Within DFT (r2SCAN), the C 1s core level of Y4C2Sb (Cmcm) (reference: graphite, in space group 194) is found to have a binding energy from the Fermi level of 281.20 eV, a binding energy shift of -3.20 eV, an initial state part of the shift of -1.70 eV and a screening part of the shift of -1.49 eV.
Al7Te10 (R32) was studied in r2SCAN+rVV10 and r2SCAN (remark: signs depend on the cell's orientation), where its piezoelectric stress coefficient (e11) equals 0.05 C/m² and its piezoelectric stress coefficient (e14) equals -0.03 C/m².